HSE06 on r2SCAN geometries gives a Zn atom (bonded to 4 O; 3.40 Å from the defect) at an O vacancy holding one H (charge +1; as H on metal; the missing O was bonded to 2 In and 1 Ga; nearest metals Ga at 1.8 Å, In at 2.3 Å, In at 2.4 Å, Ga at 3.3 Å and Zn at 3.4 Å) in low-density a-InGaZnO4 model with ρ = 4.75 g·cm⁻³ (remark: such values missed their lab check; a learned potential made the glass) a ⁶⁷Zn quadrupole coupling constant (C_Q) of 44.0 MHz.